DFT results

PtB (space group C2/m) was studied in r2SCAN+rVV10, where its computed electronic band gap equals 0.00 eV.
Within HSE06 hybrid DFT, Ga4AlAs2P3 (space group Imm2) is found to have a computed minimum direct band gap of 2.283 eV and a mh* (harmonic average over directions) of 0.215 m0.
Within DFT-LDA, BaNi3 (space group R-3m) (uniaxial [0001] strain of +2%) is found to have a density of states within about 0.2 eV of the Fermi energy of 0.880 states/eV per atom, a mean Fermi speed of 2.852 10⁵ m/s, an elastic strain energy of 2.621 meV atom⁻¹ and a longitudinal stress in uniaxial tension (+) or compression (−) of 2.595 GPa.
Within MS-PBEl, RbNbO3 (space group R3m) (lattice fixed to that of KNbO3) is found to have a computed minimum direct band gap of 3.846 eV.